We ran optB88-vdW//r²SCAN+rVV10 on tetraisopropoxohafnium adsorbed on a full inhibitor layer of acetic acid (bound by AcOH + OH* → C2H3O2* + H2O; 3.4 per nm²), less one molecule per cell, on amorphous SiO$_2$ with 4.1 OH/nm² (1.45 nm² of surface per supercell) (remark: not checked against measurements; one patch of a glass that a learned potential made; the slab has a lower form) and found that its molecular adsorption energy (negative if bound) is -1.98 eV.

We ran r²SCAN+rVV10 on HfCl4 adsorbed on a full inhibitor layer of 3-hexyne (bound by hexyne → C6H9* + ½ H2; 3.2 per nm²), less one molecule per cell, on clean Ru(0001) surface (1.57 nm² of surface per supercell) (remark: not checked against measurements; it binds more strongly between the inhibitors) and found that its molecular adsorption energy (negative if bound) is -0.44 eV.

When tetrakis(dimethylamido)hafnium adsorbed on a full inhibitor layer of ethanol (bound by EtOH + OH* → C2H5O* + H2O; 5.4 per nm²) on amorphous Al$_2$O$_3$ with 7.2 OH/nm² (1.11 nm² of surface per supercell) is calculated with HSE06-D3(BJ)//r²SCAN+rVV10 (remark: not checked against measurements; one patch of a glass that a learned potential made; the slab has a lower form), the molecular adsorption energy (negative if bound) is -0.80 eV.

When MoCl5 adsorbed on a full inhibitor layer of HCOOH (bound by HCOOH → CHO2* + ½ H2; 5.6 per nm²), less one molecule per cell, on bare TiN(100) (1.78 nm² cell) is calculated with optB88-vdW//r²SCAN+rVV10 (remark: not checked against measurements), the molecular adsorption energy (negative if bound) is -2.43 eV.

We ran optB88-vdW//r²SCAN+rVV10 on trichloro(cyclopentadienyl)hafnium adsorbed on a full inhibitor layer of aniline (bound by aniline → C6H6N* + ½ H2; 2.0 per nm²), less one molecule per cell, on bare W(110) (1.48 nm² cell) (remark: not checked against measurements) and found that its molecular adsorption energy (negative if bound) is -2.29 eV.

We ran r²SCAN+rVV10 on MoO2Cl2 adsorbed on a full inhibitor layer of butyltrihydroxysilane (bound by Si(nBu)(OH)3 + NH2* → SiC4H11O3* + NH3; 3.4 per nm²), less one molecule per cell, on a-Si$_3$N$_4$ slab terminated by NH$_2$ (4.3 nm⁻²) and NH (4.3 nm⁻²) (1.16 nm² of surface per supercell) (remark: not checked against measurements; one patch of a glass that a learned potential made; the reference layer relaxed to a lower form; the slab has a lower form) and found that its molecular adsorption energy (negative if bound) is -1.30 eV.

We ran r²SCAN+rVV10 on MoCl5 adsorbed on a full inhibitor layer of 1-octanethiol (bound by OctSH → C8H17S* + ½ H2; 5.9 per nm²) on clean Mo(110) surface (1.54 nm² of surface per supercell) (remark: not checked against measurements; the adsorbed precursor is ionized, so this holds only at about one per cell) and found that its molecular adsorption energy (negative if bound) is -1.28 eV.